At the DD-PBE0 on HSE06 geometries level, Be<sub>In</sub> in cubic In<sub>2</sub>O<sub>3</sub> (charge +1, spin 1, on the In site with 6 O at a mean 2.19 Å, about C1 symmetry, nucleus: In with 6 O at 2.11 to 2.20 Å, 2.17 Å from the atom with the most spin) (remark: a lower, rearranged state exists) shows a ¹¹⁵In nuclear quadrupole coupling constant of -155 MHz and a Voronoi spin population of the atom of -0.009 electrons.
At the PBEsol on HSE06 geometries level, In on Hf's site next to interstitial H in monoclinic HfO2 (space group P21/c) (charge -1, spin 1/2, about C1 symmetry, nucleus: In with 7 O at 2.09 to 2.37 Å, part of the defect, 4.22 Å from the atom with the most spin) (remark: this charge is never the stable one) shows a ¹¹⁵In nuclear quadrupole coupling constant of 127 MHz and a Voronoi spin population of the atom of 0.000 electrons.